{"formula": "K3YI6", "sg": "R-3", "xc": "rMS-RPBEl", "V/N [Å3/atom]": 54.1}
{"formula": "Heusler GaNi₂Zr", "sg": "Fm3̄m, #225", "xc": "HSE06", "ΔEf [eV atom⁻¹]": -0.58}
{"formula": "In5AlP6", "sg": "P3m1", "case": "on the lattice of In5AlAs6", "xc": "HSE06", "calculated E_gap [eV]": 1.07}
{"formula": "CdAu₂SiSe₂Te₂", "sg": "Fmm2, #42", "xc": "MGGAC", "remark": "doubtful", "harmonic average of the effective mass of holes over crystal directions [m_e]": 0.206}
{"formula": "ordered ZrTe₁.₇₅Se₀.₂₅", "sg": "P3m1, #156", "xc": "r2SCAN+rVV10", "remark": "doubtful: it includes the strain energy of another functional's geometry", "ΔEf [eV atom⁻¹]": -1.12}
{"formula": "MgAgCl3", "sg": "R-3", "case": "+4.5% biaxial strain in the (0001) plane, other dimensions held", "xc": "PBEsol", "low-frequency dielectric constant": 8.0}
{"formula": "Al₄Li₃Sr₂Si", "sg": "P4̄m2, #115", "xc": "r2SCAN", "V/N [Å3/atom]": 21.8}
{"formula": "Y3Ru2In", "sg": "P4/mmm", "case": "+2% biaxial strain in the (110) plane", "xc": "r2SCAN", "N(E) within ~0.2 eV of EF [states/eV per atom]": 0.509, "strain energy [meV/atom]": 6.604, "average in-plane stress (tensile positive) [GPa]": 2.293}
{"formula": "In₃Sc₆CdMg₂", "sg": "C2/m, #12", "case": "+2.4% biaxial strain in the (100) plane", "xc": "HSE06", "V/N [Å3/atom]": 23.1}
{"formula": "Ga₄In₂SbP₅", "sg": "Cm, #8", "xc": "PET-OMAD-S (machine-learned potential)", "ΔEf [eV atom⁻¹]": -0.25}
{"formula": "Cd2SeTe", "sg": "R3m", "xc": "SG4", "calculated E_gap [eV]": 0.18}
{"formula": "PtTiSi", "sg": "F4̄3m, #216", "case": "+0.5% biaxial strain in the (001) plane", "xc": "PBEsol", "remark": "without LO-TO splitting", "highest optical phonon frequency at Γ [cm-1]": 298}
{"formula": "Be₂Li₂PAs", "sg": "P4mm, #99", "xc": "PBEsol", "θD from elastic constants [K]": 526.2}
{"formula": "CdPbSSe", "sg": "P6₃mc, #186", "xc": "BEEF-vdW", "remark": "without LO-TO splitting", "highest optical phonon frequency at Γ [cm-1]": 261}
{"formula": "C15 V₂Ta", "sg": "Fd3̄m, #227", "xc": "PET-MAD-S 1.6 (machine-learned potential)", "lowest zone-center optical phonon frequency (negative if imaginary) [cm-1]": 146.4}
{"formula": "HfHgO₃", "sg": "R3̄c, #167", "xc": "rev-vdW-DF2", "electron effective mass m* [m_e]": 0.38}